First-principles data

Crystal  Symmetry  Case  Functional  Remark  Result
(0001) Co3 Ge2 Zn2 surface  R3̄m  film 19.3 angstroms in thickness  rVV10  doubtful: it includes the strain energy of another functional's geometry  γ_surf 1.5 J m⁻²
CuAu-ordered CuInS2  P-4m2  -  MACE-MPA-0 (machine-learned potential)  -  elastic stiffness constant C44 31.38 GPa; Poisson's ratio νH in the Hill approximation 0.335
As3 Ga5 P1 Sb1  R3m  bismuth substitutional on arsenic (site 1 of 3), substituted fraction x = 1/12  DFT (PBEsol)  -  substitutional energy 1.1 eV
(010) Bi1 In2 Ir1 O8 surface  Cmmm  film 3.5 angstroms in thickness  optB88-vdW  not the ground state  E_vac − E_CBM 5.8 eV
(001) Bi1 Cu1 Pd1 Se3 surface  P2₁2₁2₁  film 13.3 angstroms in thickness  r²SCAN+D3(BJ)-ATM  -  γ_surf 0.4 J m⁻²
Au1 N1 Ti3  Cmcm  phosphorus substitutional on nitrogen, substituted fraction x = 1/6  DFT (PBEsol)  -  substitutional energy 2.8 eV
Cu2HgGeS3Te  Cm  (010) surface, 4.0 Å film  DFT (PBEsol)  -  ionization potential 5.7 eV
In2 Mg5 Zn1  C2/m  neutral indium-on-magnesium antisite defect (next to 4 In, 6 Mg and 2 Zn), supercell size: 32 atoms, reference: pure elements  HSE06 hybrid DFT  doubtful: it includes the strain energy of another functional's geometry  E_f 0.0 eV
In4 Pd3 Rh1 Sr2  C222  mercury substitutional on indium (site 2 of 3), substituted fraction x = 1/12  DFT (PBEsol)  -  substitutional energy 0.4 eV
Mg2MnCl6  C2/m  sheet, 1 layer  r²SCAN+rVV10  -  hole eff. mass (directional harmonic avg.) 1.579 mₑ; largest atomic spin magnetic moment 4.562 Bohr magnetons
(001) Co1 S4 Ti2 surface  C2/m  film 5.1 angstroms in thickness  r2SCAN meta-GGA  -  E_vac − EF 5.1 eV
L12 AuCu₃  Pm3̄m  nickel substitutional on copper, substituted fraction x = 1/24  r²SCAN+rVV10  -  substitutional energy 0.2 eV